Na2Cd3Cl8 (R-3m) | HSE06 | calculated energy band gap: 5.09 eV
zinc oxide (P63mc) | HSE06 | net magnetization: 0.00 μB per atom
HfGaSb (I4/mmm) | r2SCAN | net magnetization: 0.00 μB per atom
K2CdP2O7 (P-421m) | r2SCAN | enthalpy of formation: -2.32 eV per atom
KPbOF (P4/nmm), (001) surface plane | HSE06, with the vacuum from r2SCAN+rVV10 | IP (HSE06): 5.17 eV | E_vac − E_C (HSE06): 1.23 eV
BN (cubic) with C doping of 10^17.1 per cm³ for T_growth = 1000 °C and anion share = 0.1 | VASP (PBEsol) | acceptor ionization energy E_A: 0.549 eV
BaNiP (Pnma), compare: structure | PBEsol against the same structure | PBEsol total energy minus that of the lower structure in the attempt's report: 60 meV atom⁻¹
Cs6LaSc(AsO4)4 (C2/m) | r2SCAN | atomic volume: 18.9 A^3/atom
half-Heusler LiAlSi, (311) surface plane | r2SCAN+rVV10 | surface energy γ: 1.27 J m⁻²
Hf4CP (R3m) | r2SCAN | crystallographic density D_x: 11.67 g cm⁻³ | energy above the lowest-energy combination of other phases: 169 meV atom⁻¹ | cohesive energy: 6.86 eV per atom | Fermi-level density of states: 0.46 per eV per atom
calcium hexafluoroplatinate (P-31c), ion: Ca, by: vacancy, directions: 1 | r2SCAN+rVV10 (on a learned potential's structures, which DFT didn't relax again where its forces were small, with any size correction from that potential's own relaxations) | migration barrier for vacancy-mediated Ca diffusion: 1.17 eV
KScCl2F2 (P4/mmm) | r2SCAN | bulk modulus: 47 GPa